Computed values

PBE run on ordered AlAs0.125P0.375Sb0.5 (No. 160) (remark: doubtful: it includes the strain energy of another functional's geometry) finished: Al2AsSb–Al2PSb mixing energy (R3m endmembers as reference) = 1.157 meV atom⁻¹